DFT results

crystal; system; method; remark; Voronoi atomic spin population ρ [electrons]
Si; Ga_Si-Zn_Si complex, charge 0, spin 1/2, about Cs symmetry, nucleus: Si with 4 Si at 2.35 to 2.36 Å, 2.35 Å from the atom with the most spin, mean of 2 alike; DD-PBE0 on HSE06 geometries; probably depends on the cell's size; 0.026